CoTaTe5 in Cmcm, No. 63
functional: r²SCAN+rVV10
electric field gradient V_zz at Co: -1.79 ×10²¹ V/m²
asymmetry parameter of the electric field gradient at Co: 0.43
magnitude of e²qQ/h at the Co site: 18.2 MHz
highest Co NQR frequency: 3.82 MHz
electric field gradient V_zz at Ta: 3.34 ×10²¹ V/m²
asymmetry parameter of the electric field gradient at Ta: 0.85

CoPdSb in P4/nmm, No. 129
functional: DFT (r2SCAN)
electric field gradient V_zz at Co: -1.42 ×10²¹ V/m²
asymmetry parameter of the electric field gradient at Co: 0.00
magnitude of e²qQ/h at the Co site: 14.4 MHz
highest Co NQR frequency: 3.09 MHz
electric field gradient V_zz at Pd: -4.33 ×10²¹ V/m²
asymmetry parameter of the electric field gradient at Pd: 0.00

Y6C2PSe3 in C2/m, No. 12
functional: DFT (r2SCAN)
electric field gradient V_zz at C: -0.31 ×10²¹ V/m²
asymmetry parameter of the electric field gradient at C: 0.53
electric field gradient V_zz at P: -0.50 ×10²¹ V/m²
asymmetry parameter of the electric field gradient at P: 0.65

MgZr2Ir9 in P4/mmm, No. 123
functional: DFT (r2SCAN)
electric field gradient V_zz at Mg: 0.14 ×10²¹ V/m²
asymmetry parameter of the electric field gradient at Mg: 0.00
magnitude of e²qQ/h at the Mg site: 0.690 MHz
highest Mg NQR frequency: 0.207 MHz
electric field gradient V_zz at Zr: -0.52 ×10²¹ V/m²
asymmetry parameter of the electric field gradient at Zr: 0.00